Simulation summary

We ran PBEsol on Ru (Fm3̄m) (under a constant hydrostatic pressure of 8 GPa, in tension along [111], other stresses relaxed, stress and strain counted from the hydrostatic state) (remark: past the first instability in r2SCAN) and found that its true stress σ at a tensile strain of 20% is 61.3 GPa, its true stress σ at a tensile strain of 22.5% is 60.8 GPa and its true stress σ at a tensile strain of 25% is 59.5 GPa. When cleavage of the Si–C bond in Si(OH)₂F-CH₃, a molecular model of low-k organosilicate glass, by aqueous H₃PO₄ (3 further explicit waters, etchant at 1 mol/L, associative path) is calculated with LC-ωPBE-D3(BJ)/SMD//B3LYP-D4 (remark: this method missed its lab check), the ΔG‡ at 25 °C (maximum rise in G from the reactants or any prior minimum) is 164.7 kJ/mol and the log10 of the Eyring rate constant per bond (s⁻¹) at 25 °C and 1 M etchant is -16.1.